Calculations on GeBi2Sb2Te7 (P3m1) with rev-vdW-DF2 yield a calculated E_gap of 0.25 eV. With GW (G0W0@PBE), we obtain for AgNO3 (R3m) a calculated E_gap of 4.35 eV. Calculations on ordered Cd0.25Zn0.75S0.625Se0.375 (P3m1) with LDA yield a calculated E_gap of 0.64 eV. With PBEsol, we obtain for Au5CoSn6 (P-3m1) a calculated E_gap of 0.00 eV. With PBEsol, we obtain for K6Si2O7 (P21/c) a calculated E_gap of 3.67 eV. Calculations on RuNiSi4 (R-3m) (at 2 GPa) with rev-vdW-DF2 yield a calculated E_gap of 0.00 eV. Calculations on YAl3N4 (Pm-3m) with PBEsol yield a calculated E_gap of 1.41 eV. Calculations on YGa2Al3N6 (P3m1) with HSE06@PBE yield a calculated E_gap of 3.22 eV. Calculations on AgTiAl2 (P-6m2) (on the lattice of AgCuAl2) with PBE yield a calculated E_gap of 0.00 eV. With LDA, we obtain for HfSnGe2O8 (Cmm2) (+1.2% biaxial strain in the (010) plane) a calculated E_gap of 1.29 eV. With PBE0@PBE, we obtain for WMoO6 (Pm) (+2.4% uniaxial strain along [010]) a calculated E_gap of 3.46 eV. With PBEsol, we obtain for GeSi2O6 (C2) (-1.2% biaxial strain in the (001) plane) a calculated E_gap of 4.77 eV.